Computed values

TiIrAu (Cmcm, No. 63); r²SCAN; EFG Vzz (Ti) 2.16 ×10²¹ V/m²; quadrupole asymmetry parameter for titanium 0.33; absolute value of eQV_zz/h at the titanium nucleus 12.9 MHz; highest nuclear quadrupole resonance frequency of titanium 2.73 MHz